Computed values

Crystal	Functional	Remark	Result
Sc₂O₂S(0001)/PbSe(100) junction	r2SCAN+rVV10	-	work of separation 0.48 J/m²; shortest distance across 2.67 Å; interface dipole 0.04 eV
Ni(111)/AlInN₂(010) [wurtzite (10-10)] junction	r2SCAN+rVV10	this method failed a lab check: work of separation	work of separation 2.61 J/m²